Simulation summary

crystal & symmetry & case & method & remark & result \\
\hline
zinc-blende GaN & No. 216 & shear strain of +3.6% between the [110] and [001] directions & SevenNet-0+D3(BJ) (machine-learned potential) & - & strain energy E$_{s}$ 5.894 meV per atom; σ$_{shear}$ 4.564 GPa \\
LaYInZn & F-43m & - & PBEsol+SOC & - & elastic constant C$_{44}$ 42.56 GPa; Poisson's ratio (Hill) 0.297; polycrystalline longitudinal sound velocity 3.837 km/s; v$_{t}$ (polycrystal) 2.063 km/s; θ$_{D}$ from the mean sound velocity 231.9 K \\
Ca2SiAl & Cmcm & - & r²SCAN & - & volume per atom 23 A^3/atom \\
Mg$_{3}$Zn$_{3}$GeSe$_{8}$ & No. 12 & - & SevenNet-0 (machine-learned potential) & - & volume per atom 21 A^3/atom \\
La2Co2PbSi & P4mm & on the lattice of La2Co2GeSi & N12 & - & D(E) averaged from about 0.2 eV below to about 0.2 eV above E$_{F}$ 0.769 states/eV per atom; spin polarization near E$_{F}$ 30.17 %; maximum local spin moment 0.298 μB \\
Rb2SO2F4 & I4/mmm & - & SevenNet-0 (machine-learned potential) & - & shear modulus (VRH average) 7.27 GPa; VRH Young's modulus 18.96 GPa; Poisson's ratio (Hill) 0.305; polycrystalline longitudinal sound velocity 2.873 km/s; v$_{t}$ (polycrystal) 1.522 km/s; θ$_{D}$ from the mean sound velocity 192.2 K \\
Sc2In2YN5 & R3m & - & PBEsol0 & - & volume per atom 12 A^3/atom \\
In$_{2}$Ga$_{3}$N$_{2}$As$_{3}$ & No. 44 & - & r²SCAN+D3(BJ) & doubtful: it includes the strain energy of another functional's geometry & ΔE$_{f}$ -0.2 eV per atom \\
AuCu$_{4}$Sn$_{3}$ & No. 25 & - & optB86b-vdW & doubtful: it includes the strain energy of another functional's geometry & ΔE$_{f}$ 0.0 eV per atom \\
Hf2SSeTe2 & P3m1 & - & r²SCAN+D3(BJ) & - & a 3.820 Å; unit-cell edge length c 25.78 Å; volumetric mass density 7.375 g/cm³; mean NN distance 2.714 Å \\
NiSn & P63/mmc & on the lattice of PtSn & SOGGA & - & lowest ω$_{opt}$(Γ) (< 0 if imaginary) 89.88 cm-1 \\
half-Heusler HfRhBi & - & - & rSCAN & - & volume per atom 22 A^3/atom \\
NaZnAsO4 & I-4 & -2% uniaxial strain along [100] & r²SCAN & - & total (electronic + ionic) dielectric constant 6 \\
MnGaAl$_{2}$ & No. 139 & - & HSE06 & doubtful & elastic constant C$_{44}$ 40.73 GPa; Poisson's ratio (Hill) 0.217; polycrystalline longitudinal sound velocity 5.390 km/s; v$_{t}$ (polycrystal) 3.242 km/s; θ$_{D}$ from the mean sound velocity 423.9 K \\
InAl$_{3}$P$_{3}$Sb & No. 25 & +3% biaxial (001) strain at constant perpendicular cell length & r²SCAN-L & - & calculated E$_{gap}$ 1.1 eV \\
L12 TiIr$_{3}$ & No. 221 & (001) plane strained biaxially by -1% & r²SCAN & - & D(E) averaged from about 0.2 eV below to about 0.2 eV above E$_{F}$ 0.625 states/eV per atom; average band velocity magnitude at E$_{F}$ 5.075 10⁵ m/s; strain energy E$_{s}$ 4.430 meV per atom; average of the two in-plane principal stresses (tension taken as positive) -4.984 GPa \\
MnAu$_{2}$ & No. 139 & - & PBEsol & without LO-TO splitting & top zone-centre optical mode 189 cm-1 \\
CaTiCu$_{2}$ & No. 123 & - & PBEsol & - & calculated E$_{gap}$ 0.0 eV \\
GaBr$_{2}$I & No. 2 & pressurized to 2 GPa & rVV10 & without LO-TO splitting & top zone-centre optical mode 295 cm-1 \\
CaZn$_{2}$In & No. 225 & - & PBEsol & - & room-temperature resistivity 9 micro-ohm cm \\
Pd2InGa & Fm-3m & - & PBEsol & without LO-TO splitting & top zone-centre optical mode 166 cm-1 \\
CaZn$_{2}$P$_{2}$ & No. 164 & - & PBEsol & - & electron effective mass m* 0.32 m_0 \\
Li$_{2}$GeSe$_{2}$Te & No. 44 & (001) plane strained biaxially by -1.5% & HSE06 & - & calculated E$_{gap}$ 1.9 eV \\
Cd$_{4}$ZnSeTe$_{4}$ & No. 160 & - & PBEsol & - & ΔE$_{f}$ -0.4 eV per atom \\